First-principles data

Calculations on O vacancy with added N near the amorphous Al2O3/amorphous InGaZn4O7 interface (1.0 Å from interface 1 on the amorphous InGaZn4O7 side) with HSE (remark: one site in one model; shallow levels aren't counted; includes a wider rearrangement of the stack) yield a stable charge with the Fermi level at the VBM of amorphous InGaZn4O7 of 3 e and a stable charge with the Fermi level at the CBM of amorphous InGaZn4O7 of -1 e.
With HISS, we obtain for O vacancy with added H near the amorphous HfO2/amorphous InGaZn4O7 interface (0.9 Å from interface 2 on the amorphous InGaZn4O7 side) (remark: one site in one model; shallow levels aren't counted; the passivant doesn't stay bonded at the defect; a nearby site is lower; a lower state of another sort isn't counted; includes a wider rearrangement of the stack; its depth differs with its charge) a stable charge with the Fermi level at the VBM of amorphous InGaZn4O7 of 3 e and a stable charge with the Fermi level at the CBM of amorphous InGaZn4O7 of 1 e.